rev-vdW-DF2 run on LaPtTe in P6̄m2 finished: formation energy = -1.03 eV atom⁻¹
GGA-PBEsol run on Ag₂Sb in Fm3̄m finished: softest optical mode frequency at q = 0 (negative if unstable) = 88.09 cm⁻¹
HSE run on CdZn₂SeTe₂ in P2, under uniaxial strain of +2.4% in the [010] direction finished: mean atomic volume = 26.2 Å^3/atom
MACE-MPA-0 (machine-learned potential) run on Hf3NbTa4Ge4 in Amm2 finished: largest normal-mode wavenumber at the simulation cell's Brillouin-zone center = 236.5 cm⁻¹
PET-OMat-S (machine-learned potential) run on Hf₂Nb₂CN₂ in Imm2 finished: mean atomic volume = 13.0 Å^3/atom
HSE run on antiperovskite Mn3AgN in Pm-3m (remark: not the ground state) finished: net magnetization = 2.25 μ_B/atom
SOGGA11 run on YCuP₂ in I4̄m2 finished: formation energy = -0.94 eV atom⁻¹
optB86b-vdW run on half-Heusler YPdSb, -3.6% (001) biaxial strain finished: mean atomic volume = 22.6 Å^3/atom
GAM run on CaZn2In in P4/mmm finished: softest optical mode frequency at q = 0 (negative if unstable) = 89.40 cm⁻¹
r²SCAN run on LuTlSSe in P6̄m2 finished: formation energy = -1.62 eV atom⁻¹
M08-HX run on RbC₂N₂Br in C2/m, lattice parameters set to KC₂N₂Br values finished: calculated direct band gap = 8.404 eV
r²SCAN run on ordered SrSe₀.₇₅S₀.₂₅ in Pm3̄m finished: mean atomic volume = 30.1 Å^3/atom